DFT results

Formula; Symmetry; Case; Functional; Remark; Result; measured
Ag2 Ge1 S1 Te2; Cmc2_1, no. 36; +0.8% uniaxial strain along [100]; GGA-PBEsol; -; "reflectance at 589 nm 30.19 %; refractive index at 589 nm 2.920; k (589 nm) 1.169; refractive index at 193 nm 1.542; k (193 nm) 1.954"; -
CaNiF6; R-3; +3.6% biaxial strain in the (11-20) plane; HSE; doubtful: two programs disagree under PBEsol; "reflectance at 589 nm 5.741 %; refractive index at 589 nm 1.630"; -
GeSe2 (germanium diselenide); Pbcn, no. 60; -; r²SCAN; -; "reflectance at 589 nm 43.53 %; refractive index at 589 nm 3.860; k (589 nm) 1.930; refractive index at 193 nm 1.340; k (193 nm) 2.110"; GeSe2 (phase not stated): refractive index 3.32 (at 589 nm, greatest principal value)
intermetallic AuAgPd6In4; P3m1, no. 156; -; r²SCAN; doubtful: two programs disagree under PBEsol; "reflectance at 589 nm 61.65 %; refractive index at 589 nm 1.626; refractive index at 193 nm 1.438"; -
silver tungsten bromide (Ag2WBr6); R-3, no. 148; +0.75% biaxial strain in the (0001) plane; r2SCAN-L; -; "reflectance at 589 nm 15.37 %; refractive index at 589 nm 2.030; k (589 nm) 0.643; refractive index at 193 nm 2.244; k (193 nm) 0.973"; -
intermetallic FeRhNi4; Amm2, no. 38; -; r²SCAN; -; "reflectance at 589 nm 68.34 %; refractive index at 589 nm 3.140; k (589 nm) 4.746; refractive index at 193 nm 1.089; k (193 nm) 1.868"; -
Ag2 S3 Se1 Sn1 Sr1; P1, no. 1; -; GGA-PBEsol; -; "reflectance at 589 nm 29.70 %; refractive index at 589 nm 3.277; k (589 nm) 0.593; refractive index at 193 nm 1.855; k (193 nm) 1.992"; -
intermetallic BaYPt4; F-43m, no. 216; -; r²SCAN; -; "reflectance at 589 nm 59.62 %; refractive index at 589 nm 2.805; k (589 nm) 3.647; refractive index at 193 nm 1.809; k (193 nm) 1.705"; -
Ti2MoS2Se4; P3m1; -; rVV10; -; "reflectance at 589 nm 36.82 %; refractive index at 589 nm 3.666; k (589 nm) 1.200; refractive index at 193 nm 1.099; k (193 nm) 1.566"; -
intermetallic NiRu7; P-6m2, no. 187; -1.5% biaxial strain in the (10-10) plane; WC; -; "reflectance at 589 nm 70.62 %; refractive index at 589 nm 4.826; k (589 nm) 5.637; refractive index at 193 nm 0.751; k (193 nm) 2.646"; -
intermetallic MgPd5Sn; P4/mmm, no. 123; -; GGA-PBEsol; -; "reflectance at 589 nm 62.20 %; refractive index at 589 nm 2.796; k (589 nm) 3.896; refractive index at 193 nm 1.120; k (193 nm) 1.528; softest optical mode frequency at q = 0 (negative if unstable) 90.23 1/cm"; -
copper indium tin selenide (CuInSnSe4); Imma, no. 74; -; GGA-PBEsol; -; "reflectance at 589 nm 34.33 %; refractive index at 589 nm 3.646; k (589 nm) 0.789; refractive index at 193 nm 1.531; k (193 nm) 2.080"; -
1T-palladium diselenide; P-3m1, no. 164; -; r2SCAN-L; -; "reflectance at 589 nm 68.95 %; refractive index at 589 nm 2.711; k (589 nm) 4.599; refractive index at 193 nm 1.679; k (193 nm) 0.772"; -
intermetallic ZrAu5Ag2; I4/mmm, no. 139; on the lattice of ZrPd5Ag2; r²SCAN; -; "reflectance at 589 nm 53.70 %; refractive index at 589 nm 3.216; k (589 nm) 3.163; refractive index at 193 nm 1.280; k (193 nm) 1.774"; -
N2 O6 Sr4 Ta1 V1; Amm2, no. 38; -; DD-PBE0; -; "reflectance at 589 nm 17.23 %; refractive index at 589 nm 2.419; k (589 nm) 0.000; refractive index at 193 nm 2.317; k (193 nm) 0.832"; -
Hf2Ni4ZnGa; P-3m1; -0.8% uniaxial strain along [1-100]; r²SCAN; -; "reflectance at 589 nm 47.49 %; refractive index at 589 nm 2.627; k (589 nm) 2.619; refractive index at 193 nm 1.443; k (193 nm) 2.258"; -
intermetallic Hf6PtAl2; P-62m, no. 189; -0.8% uniaxial strain along [1-100]; r²SCAN; -; "reflectance at 589 nm 48.93 %; refractive index at 589 nm 3.782; k (589 nm) 2.599; refractive index at 193 nm 1.608; k (193 nm) 1.956"; -
Ag5 F4 I1; I4/m, no. 87; -; GGA-PBEsol; -; "reflectance at 589 nm 25.20 %; refractive index at 589 nm 2.967; k (589 nm) 0.361; refractive index at 193 nm 1.528; k (193 nm) 0.888"; -
Be1 Cd3 S3 Se1; P4/mmm, no. 123; -; GGA-PBEsol; -; "reflectance at 589 nm 32.48 %; refractive index at 589 nm 3.648; k (589 nm) 0.096; refractive index at 193 nm 1.237; k (193 nm) 2.047"; -
SrO4 (strontium superoxide); P2/m, no. 10; on the lattice of CaO4; r2SCAN+D3(BJ); -; "reflectance at 589 nm 14.76 %; refractive index at 589 nm 0.457; k (589 nm) 0.147; refractive index at 193 nm 1.916; k (193 nm) 0.253"; -
Al4 Ge1 Ru6 Si1; C2/m, no. 12; -; TM; -; "reflectance at 589 nm 28.67 %; refractive index at 589 nm 2.674; k (589 nm) 1.223; refractive index at 193 nm 2.868; k (193 nm) 1.486"; -
intermetallic VMo3; Fm-3m, no. 225; at 7.5 GPa; r²SCAN; -; "reflectance at 589 nm 60.05 %; refractive index at 193 nm 0.940"; -
Nb1 S3 Se3 Sn2; R3, no. 146; at 4 GPa; rev-vdW-DF2; -; "reflectance at 589 nm 37.26 %; refractive index at 589 nm 3.192; k (589 nm) 1.666; refractive index at 193 nm 1.532; k (193 nm) 2.410"; -
intermetallic HfCuSn; Pnma, no. 62; -; r²SCAN; -; "reflectance at 589 nm 47.41 %; refractive index at 589 nm 3.442; k (589 nm) 2.539; refractive index at 193 nm 1.579; k (193 nm) 2.557"; -
intermetallic V6NiGa; Pm-3, no. 200; -; GGA-PBEsol; -; "reflectance at 589 nm 65.73 %; refractive index at 589 nm 3.213; k (589 nm) 4.445; refractive index at 193 nm 0.984; k (193 nm) 2.296"; -
CuSe (copper(II) selenide); R3m, no. 160; -; r²SCAN; -; "reflectance at 589 nm 83.59 %; refractive index at 589 nm 0.230; k (589 nm) 2.023; refractive index at 193 nm 1.976; k (193 nm) 1.696"; -
Mg4ZnHgAs4; P3m1; -; LDA; -; "reflectance at 589 nm 45.06 %; refractive index at 589 nm 4.554; k (589 nm) 1.520; refractive index at 193 nm 0.885; k (193 nm) 2.413"; -
SrW2O6; C2/m; -; GGA-PBEsol; -; "reflectance at 589 nm 18.28 %; refractive index at 589 nm 2.239; k (589 nm) 0.684; refractive index at 193 nm 1.728; k (193 nm) 0.744"; -
lutetium copper nickel germanide (LuCuNiGe2); I-4m2, no. 119; -; SCAN+rVV10; -; "reflectance at 589 nm 43.80 %; refractive index at 589 nm 2.626; k (589 nm) 2.354; refractive index at 193 nm 1.752; k (193 nm) 2.379"; -
WMoPd4; P4/mmm; +4.5% shear strain between [001] and [110]; r²SCAN; -; "reflectance at 589 nm 62.76 %; refractive index at 589 nm 2.389; k (589 nm) 3.765; refractive index at 193 nm 1.077; k (193 nm) 2.417"; -
hafnium niobium platinum sulfide (HfNbPtS6); P3m1, no. 156; +1% uniaxial strain along [11-20]; SCAN+rVV10; -; "reflectance at 589 nm 35.32 %; refractive index at 589 nm 3.696; k (589 nm) 0.897; refractive index at 193 nm 2.301; k (193 nm) 1.742"; -
magnesium metasilicate post-perovskite; Cmcm, no. 63; at 1.5 GPa; TASK; -; "reflectance at 589 nm 6.101 %; refractive index at 589 nm 1.656; k (589 nm) 0.000; refractive index at 193 nm 1.761; k (193 nm) 0.000"; MgSiO3 (phase not stated) at ambient pressure: refractive index 1.65 (at 589 nm)